Calculated properties

| Crystal | Symmetry | Case | Functional | Remark | Result |
|---|---|---|---|---|---|
| AsTeSe2 | P1 | - | HSE06 hybrid DFT | - | calculated direct band gap 1.58 eV |
| WCo3 | P-6m2 | (11-24) surface | r2SCAN meta-GGA | - | surface energy 2.3 J/m^2 |
| Ta3Sb5O15(010) surface | Pnc2 | atoms: as cut | r2SCAN+rVV10 | a learned potential puts a cut that couldn't be used 0.12 J/m² lower | ionization potential (semilocal DFT) 7.57 eV; electron affinity at the semilocal level 5.30 eV |
| ordered Ta0.5Nb0.5O2(110) surface | Cmmm | - | r2SCAN meta-GGA | - | surface energy 1.4 J/m^2 |